Relaxed structures from a DFT study of Si in place of Hf at the 180° domain wall on (010) in polar orthorhombic (Pca21) HfO2

They can include metastable forms and reference structures, such as a clean host or a free molecule. Learned potentials proposed many of the starting structures, and made any amorphous part.

The defect with the wall at one place (Hf71O144Si), relaxed in r2SCAN+rVV10:
216
Lattice="5.1112 5.1266 0 -5.1112 5.1266 0 -0.0006 -0.0001 44.4468" pbc="T T T"
O -1.29 1.509 -0.004
O 1.272 3.731 0
O -1.289 6.635 -0.004
O 1.272 8.857 0
Hf 0.07 2.477 1.18
Hf -2.492 5.207 1.179
Hf 2.619 5.207 1.179
Hf 0.07 7.604 1.18
O 1.831 1.847 2.174
O -0.72 5.82 2.17
O 4.391 5.82 2.17
O 1.831 6.974 2.174
O -0.828 3.292 2.777
O -3.38 4.373 2.777
O 1.731 4.373 2.777
O -0.828 8.418 2.777
Hf -2.572 2.702 3.817
Hf 2.539 2.702 3.817
Hf -0.017 4.96 3.813
Hf -0.018 10.087 3.813
O -1.277 1.345 4.756
O -3.831 6.311 4.756
O 1.28 6.311 4.756
O -1.276 6.472 4.756
O 1.283 3.76 5.168
O -1.271 3.895 5.168
O 3.84 3.894 5.168
O 1.283 8.887 5.168
Hf 0.007 2.378 6.104
Hf -2.55 5.271 6.106
Hf 2.562 5.271 6.106
Hf 0.007 7.505 6.104
O 1.872 1.879 7.063
O -0.682 5.767 7.063
O 4.43 5.767 7.063
O 1.872 7.005 7.063
O -0.685 3.204 7.799
O -3.239 4.437 7.8
O 1.872 4.437 7.8
O -0.685 8.33 7.799
Hf -2.545 2.705 8.758
Hf 2.566 2.705 8.758
Hf 0.01 4.931 8.755
Hf 0.01 10.058 8.755
O -1.263 1.31 9.677
O -3.817 6.321 9.677
O 1.294 6.321 9.676
O -1.263 6.437 9.677
O 1.294 3.759 10.118
O -1.26 3.871 10.118
O 3.851 3.871 10.118
O 1.294 8.886 10.118
Hf 0.018 2.36 11.033
Hf -2.538 5.265 11.035
Hf 2.573 5.265 11.035
Hf 0.018 7.487 11.032
O -0.66 5.75 11.988
O 4.45 5.751 11.99
O -3.219 6.996 11.991
O 1.892 6.997 11.989
O -0.656 3.186 12.736
O -3.209 4.429 12.736
O 1.901 4.43 12.736
O -0.658 8.313 12.735
Hf -2.524 2.692 13.688
Hf 2.588 2.694 13.688
Hf 0.031 4.919 13.685
Hf 0.031 10.043 13.686
O -1.241 1.296 14.612
O -3.798 6.308 14.61
O 1.314 6.309 14.607
O -1.242 6.426 14.605
O 1.313 3.745 15.047
O -1.24 3.857 15.049
O 1.314 8.87 15.046
O -1.24 8.989 15.051
Hf 0.038 2.35 15.961
Hf -2.515 5.251 15.964
Hf 2.587 5.252 15.966
Hf 0.037 7.474 15.969
O -0.646 5.737 16.919
O 4.437 5.76 16.948
O -3.213 6.973 16.93
O 1.9 6.978 16.931
O -3.194 4.4 17.649
O -0.632 3.171 17.668
O 1.921 4.409 17.661
O -0.649 8.307 17.66
Hf -2.474 2.671 18.617
Hf 2.599 2.677 18.622
Hf 0.06 4.911 18.622
Hf 0.064 10.033 18.605
O -3.773 6.271 19.538
O -1.206 6.433 19.539
O -1.19 1.305 19.65
O 1.36 6.277 19.556
O 1.341 8.827 19.93
O 1.326 3.716 19.969
O -1.218 3.89 19.965
O -1.211 9.006 19.977
Hf -2.534 5.232 20.894
Hf 2.632 5.236 20.923
Hf 0.055 7.495 20.878
Hf 0.06 2.343 20.975
O -3.218 7.001 21.817
O 1.818 6.925 21.888
O -0.823 5.893 21.951
O 4.449 5.747 22.165
O -0.809 3.26 22.498
O 1.771 4.416 22.494
O -3.458 4.47 22.489
O -0.581 8.409 22.568
Hf 2.662 2.726 23.434
Si 0.156 9.912 23.404
Hf -2.541 2.675 23.514
Hf 0.039 4.995 23.493
O 0.892 0.936 24.415
O 3.892 4.295 24.528
O 1.141 8.767 24.594
O 1.263 3.549 24.678
O -1.389 4.171 24.659
O 1.058 6.278 24.665
O -1.55 6.646 24.761
O 3.486 6.728 24.911
Hf 2.453 5.12 25.812
Hf -2.825 5.152 25.814
Hf -0.169 7.812 25.847
Hf -0.201 2.692 25.854
O 3.233 3.396 26.793
O 0.674 4.429 26.828
O 0.641 9.522 26.845
O -1.896 3.429 26.884
O 0.899 1.756 27.258
O -1.738 5.972 27.364
O 3.365 5.956 27.427
O 0.816 6.968 27.385
Hf -0.047 5.321 28.425
Hf -2.578 7.589 28.419
Hf -0.041 0.194 28.457
Hf 2.515 7.594 28.458
O 1.223 3.794 29.382
O -1.328 3.989 29.42
O 3.783 3.974 29.386
O 1.222 8.934 29.405
O 1.222 1.268 29.756
O -1.328 1.402 29.813
O 1.213 6.376 29.798
O -1.344 6.538 29.789
Hf -0.048 2.78 30.744
Hf -2.611 5.019 30.742
Hf 2.503 5.008 30.736
Hf -0.053 7.89 30.744
O -1.908 3.282 31.707
O 3.204 3.275 31.698
O -4.467 4.51 31.694
O 0.658 4.504 31.703
O 0.672 1.934 32.423
O -1.884 5.838 32.428
O 3.215 5.834 32.43
O 0.661 7.069 32.435
Hf -0.031 0.209 33.391
Hf -0.027 5.335 33.395
Hf -2.582 7.562 33.391
Hf 2.527 7.561 33.391
O 1.249 3.823 34.314
O -1.304 3.942 34.316
O 3.806 3.941 34.314
O 1.249 8.952 34.312
O 1.25 1.26 34.748
O -1.306 1.379 34.75
O 1.25 6.385 34.753
O -1.307 6.505 34.752
Hf -0.022 2.765 35.673
Hf -2.579 4.995 35.67
Hf 2.533 4.994 35.67
Hf -0.022 7.893 35.672
O -1.883 3.262 36.631
O 3.229 3.262 36.632
O -4.436 4.493 36.632
O 0.676 4.492 36.633
O 0.67 1.93 37.367
O -1.884 5.819 37.367
O 3.228 5.82 37.366
O 0.669 7.058 37.368
Hf -0.02 0.193 38.324
Hf -0.02 5.319 38.323
Hf -2.575 7.553 38.321
Hf 2.536 7.553 38.321
O 1.259 3.803 39.264
O -1.296 3.938 39.264
O 3.816 3.938 39.264
O 1.259 8.93 39.264
O -1.295 1.388 39.674
O -3.849 6.352 39.674
O 1.262 6.352 39.674
O -1.295 6.514 39.675
Hf 0.004 2.737 40.615
Hf -2.552 4.996 40.611
Hf 2.559 4.996 40.611
Hf 0.004 7.864 40.615
O -1.74 3.328 41.657
O -4.293 4.403 41.657
O 0.819 4.403 41.657
O -1.74 8.455 41.657
O 0.705 1.876 42.259
O -1.846 5.853 42.255
O 3.265 5.853 42.255
O 0.705 7.003 42.259
Hf -0.088 0.093 43.247
Hf 2.475 2.492 43.248
Hf -0.088 5.22 43.247
Hf 2.475 7.618 43.248
O -1.285 3.967 44.433
O 3.826 3.967 44.433
O -3.841 6.189 44.434
O 1.27 6.189 44.434
